C17H11AuClN5Pt (Cmc21, No. 36) / r²SCAN+rVV10 / mean Bader basin volume (Pt): 19.3 Å³ / mean Bader basin volume (Au): 26.3 Å³ / mean Bader basin volume (C): 11.3 Å³ / mean Bader basin volume (N): 13.8 Å³ / mean Bader basin volume (H): 6.3 Å³ / mean Bader basin volume (Cl): 32.7 Å³
chromatite (calcium chromate) / r²SCAN / mean Bader basin volume (Ca): 11.5 Å³ / mean Bader basin volume (Cr): 7.0 Å³ / mean Bader basin volume (O): 15.8 Å³
TlCuPu2S4 (Cmcm, No. 63) / r²SCAN / mean Bader basin volume (Tl): 29.7 Å³ / mean Bader basin volume (Cu): 13.3 Å³ / mean Bader basin volume (Pu): 20.5 Å³ / mean Bader basin volume (S): 27.3 Å³
ZrCoCuSi2 (I-4m2, No. 119) / r²SCAN / mean Bader basin volume (Zr): 13.9 Å³ / mean Bader basin volume (Co): 12.9 Å³ / mean Bader basin volume (Cu): 12.4 Å³ / mean Bader basin volume (Si): 14.9 Å³